Calculated properties

Formula	Symmetry	Method	Plasma energy [eV]	Root-mean-square Fermi velocity [×10⁵ m/s]	ρ·λ [×10⁻¹⁶ Ω m²]	Minimum plasma frequency [eV]	ω$_p$,max [eV]	ρ × λ (best axis) [×10⁻¹⁶ Ω m²]
Cs$_3$AgSn$_2$Cl$_9$	P-3m1, no. 164	r2SCAN+rVV10	1.78	3.92	65.2	1.54	2.18	47.0
Co$_2$GaGe	P4/mmm, no. 123	DFT (r2SCAN)	5.44	6.69	11.6	5.22	5.54	11.2